Computed values

formula; case; method; remark; result
amorphous InGaZnO4 cooled from the melt at 270 K/ps; "Zn atom (bonded to 4 O; 2.55 Å from the defect) at interstitial H (charge +1; as a hydroxyl; nearest metals Zn at 2.6 Å, Ga at 2.7 Å, In at 2.7 Å, Zn at 2.7 Å and Zn at 2.8 Å)"; LAK on r2SCAN geometries; "such values missed their lab check; a learned potential made the glass"; QCC C_Q for Zn-67 -35.7 MHz
OH-terminated amorphous SiO2 (4.1 OH nm⁻²); "reaction O-H* + HfCpCl3 → O-Hf(C5H5)Cl2* + HCl (HfCpCl3 = trichloro(cyclopentadienyl)hafnium) at a full inhibitor layer of bis(dimethylamino)dimethylsilane (bound by SiMe2(NMe2)2 + H* → SiC4H12N* + C2H7N; 2.1 per nm²), 1.45 nm² cell"; HSE06-D3(BJ)//r2SCAN+rVV10; "not checked against measurements; one patch of a glass that a learned potential made; the slab has a lower form"; "apparent barrier (transition state vs. separated reactants) 0.33 eV; activation barrier from the adsorbed state 1.20 eV; TS energy on the inhibited surface relative to that on the uninhibited surface, each at its best site 0.83 eV; E(adsorbed products) − E(separated reactants) 0.31 eV; reaction energy from the separated reactants to the separated products 0.38 eV"